First-principles data

compound  space group  case  functional  remark  result
Eu4As2O  #139  (103) face, terminated by half a plane of Eu, with As beneath  r²SCAN+rVV10  -  work function 2.5 eV
Si  -  N_Si-N_Si  DFT-HSE06  shallow levels aren't counted  only stable charge 0 e
Sr5Ta5O17  Pnnm  (010) surface, ending in Sr over O  DFT-r2SCAN  -  work function 3.0 eV
Zr3O3N2  #8  H_i, at the chemical potential limit most favorable to the defect  r²SCAN with HSE06 band edges  -  formation energy with Fermi level at valence band top (charge +1) -1.23 eV; formation energy with Fermi level at valence band top (charge -1) 4.42 eV
Ca6GaN5  #193  Mg_Ga  r²SCAN with HSE06 band edges  further charges may be stable  zero phonon line (electron capture at charge 0) 1.00 eV; relaxation energy (electron capture at charge 0) 0.50 eV; mean phonon energy (electron capture at charge 0) 54 meV; lower bound on the Huang Rhys factor (electron capture at charge 0) 9.1; classical barrier to nonradiative capture (electron capture at charge 0) 0.13 eV; emission peak if radiative (electron capture at charge 0) 0.51 eV
orthorhombic-I HfO2  Pbca  F on O's site, site 8c at 0.13 0.71 0.37, in the growth that favours it most  r²SCAN with HSE06 band edges  -  formation energy with Fermi level at valence band top (charge +1) -4.50 eV; formation energy with Fermi level at valence band top (charge -1) 6.71 eV
ScFe4Al  #216  (111) face, Fe-terminated, with Al beneath  DFT-r2SCAN  -  work function 3.7 eV
GeSeS  P21/c  Sb on Ge's site  r²SCAN+rVV10 with HSE06 band edges  -  unpaired electrons (charge +1) 0.00; unpaired electrons (charge 0) 1; unpaired electrons (charge -1) 0.00
BaCu2Ga  #166  (10-11) face, terminated by half a plane of Ga, with Cu beneath  DFT-r2SCAN  -  tensile surface stress averaged over directions 0.4 N/m
Zr2Cr4Si5  #72  (101) face, Si-terminated, with Zr and Si beneath  DFT-r2SCAN  -  work function 4.1 eV
CrS2  #160  -  r²SCAN+rVV10  -  layer thickness between outermost nuclei 2.91 Å; layer strain when freed -0.2 %; layer spacing in the crystal 6.05 Å; shortest contact between layers 3.61 Å
GaVO4  #12  O_i, at the chemical potential limit most favorable to the defect  r²SCAN with HSE06 band edges  -  formation energy with Fermi level at valence band top (charge +2) 0.17 eV; formation energy with Fermi level at valence band top (charge +1) 1.15 eV; formation energy with Fermi level at valence band top (charge 0) 2.75 eV; formation energy with Fermi level at valence band top (charge -2) 6.64 eV
BaxCa1−xWO4 (x = 0.65)  #15  randomly substituted solid solution  DFT-r2SCAN  -  mean nearest neighbour distances (Ba–O) 2.73 Å; mean nearest neighbour distances (Ca–O) 2.54 Å
β-B2O3  Cmc21  (010) surface, ending in O over B, from the bulk band edges  DFT-r2SCAN  -  electron affinity -1.1 eV
La3Au4Zn4  #71  (100) face, La3Au4Zn4-terminated, with La3Au4Zn4 beneath  DFT-r2SCAN  -  work function 3.5 eV
Sr3Al2P4  #15  Pr_Sr, Wyckoff position 4e at (0, 0.1, 0.25)  r²SCAN with HSE06 band edges  further charges may be stable  unpaired electrons outside 4f shells (charge +1) 0.00; unpaired electrons outside 4f shells (charge 0) 1